Si vacancy with added 4 H near the interface of HfO2/SiO2 on Si(001), 3.0 Å into the Si from interface 1, the upper (001) face of Si against SiO2 | HSE06 (remark: one site in one model; not checked against measurements) | binding energy (positive if bound) relative to 4 separate atoms of interstitial H 6.5 Å into the Si (Fermi level at the CBM of Si): 7.77 eV